DFT results

wurtzite GaN / GFN1-xTB (tight binding) / bulk modulus 96 GPa; vs observed: bulk modulus 188 GPa (hexagonal)
CsCl-type TiRu / GGA-PBEsol / bulk modulus 234 GPa
Na₂TaSbO₆ in R3̄ / SevenNet-l3i5 (machine-learned potential) / bulk modulus 141 GPa
Cu₂GeSe₃ in Cm / SevenNet-l3i5 (machine-learned potential) / bulk modulus 56 GPa
NiAs₂O₆ in P3̄1m / r2SCAN+rVV10 / bulk modulus 186 GPa
HfWN₂ in P6̄m2 / SevenNet-0 (machine-learned potential) / bulk modulus 286 GPa
ordered W₀.₅Mo₀.₅Pt in Pmm2 / MACE-MPA-0 (machine-learned potential) / bulk modulus 311 GPa
Mg3Ag2Te4 in P-43m / GGA-PBEsol / bulk modulus 41 GPa
TaSi₄C₅ in Imm2 / PET-MAD-S 1.6 (machine-learned potential) / bulk modulus 208 GPa
InGaSeTe in R3m / PET-OMAD-S+D3(BJ) (machine-learned potential) / bulk modulus 35 GPa
PtAg₄ in Immm / SevenNet-l3i5 (machine-learned potential) / bulk modulus 117 GPa
NiCu₂Al in R3m / MACE-MPA-0 (machine-learned potential) / bulk modulus 134 GPa
InGaAlAs₃ in P6₃mc / PET-OMat-S (machine-learned potential) / bulk modulus 57 GPa
1T-PtS2 in P-3m1 / rVV10 / bulk modulus 54 GPa
ordered AlAs₀.₅Sb₀.₅ in Pmm2 / SevenNet-0+D3(BJ) (machine-learned potential) / bulk modulus 62 GPa
Co₅Ag₆Au in P3m1 / PET-OMat-S (machine-learned potential) / bulk modulus 118 GPa
Zn₂HfSiO₆ in R3 / MACE-MPA-0 (machine-learned potential) / bulk modulus 128 GPa
AlSc₂N₃ in I4/mmm / r²SCAN / bulk modulus 218 GPa
In₂BSbAs₂ in Imm2 / PET-OMat-S (machine-learned potential) / bulk modulus 57 GPa
AgZn in Pm3̄m, at the lattice parameters of MnZn / GGA-PBEsol / bulk modulus 272 GPa
HfSiO₄ in F4̄3m / MACE-MPA-0 (machine-learned potential) / bulk modulus 107 GPa
PbSiO₄ in F4̄3m / GGA-PBE / bulk modulus 82 GPa
LiPt in Pm3̄m / MACE-MPA-0 (machine-learned potential) / bulk modulus 105 GPa
BaTaO3 in Pm-3m / BLYP / bulk modulus 166 GPa